Calculated properties

Within DFT-r2SCAN, trigonal Cr7Ti5 [P-3m1] is found to have a DOS(E_F) of 0.76 per eV per atom.
Within DFT-r2SCAN, orthorhombic SnZn5La2 [Cmcm] is found to have a DOS(E_F) of 0.47 per eV per atom.
Within DFT-r2SCAN, Mg3Ru2Ga3 [P-62m] is found to have a DOS(E_F) of 0.50 per eV per atom.
orthorhombic Ni4Ca3Si4 [Immm] was studied in DFT-r2SCAN, where its DOS(E_F) equals 0.46 per eV per atom.